Calculated properties

According to PW91, phosphorus incorporated on the carbon sublattice (P(C)) (next to 6 Hf) in Ta3Hf2C5 (C2/m) (substituted fraction x = 1/15) has a DOS within ~0.4 eV of E_F of 0.264 states/eV per atom.

According to PBEsol, IrO2 (P42/mnm) has a DOS within ~0.4 eV of E_F of 0.479 states/eV per atom.

At the SCAN level, antimony incorporated on the niobium sublattice (Sb(Nb)) in NbTaC2 (P-3m1) (12.5% Sb substitution) shows a DOS within ~0.4 eV of E_F of 0.323 states/eV per atom.

At the LDA level, a neutral gallium monovacancy (V(Ga)) in B2 GaNi (Pm-3m) (supercell of 32 atoms) shows a DOS within ~0.4 eV of E_F of 0.508 states/eV per atom.

According to r²SCAN, the neutral oxygen interstitial (O(i)) in SnGa2Ag9 (P-3) (supercell of 36 atoms) has a DOS within ~0.4 eV of E_F of 0.289 states/eV per atom.

At the r²SCAN level, Au3In2Ga4 (P-3m1) shows a DOS within ~0.4 eV of E_F of 0.307 states/eV per atom.

According to LDA, 4Ha-NbSe2 (remark: doubtful) has a DOS within ~0.4 eV of E_F of 0.727 states/eV per atom.

According to GFN1-xTB (tight binding), GeSiC (P3m1) has a DOS within ~0.4 eV of E_F of 0.104 states/eV per atom.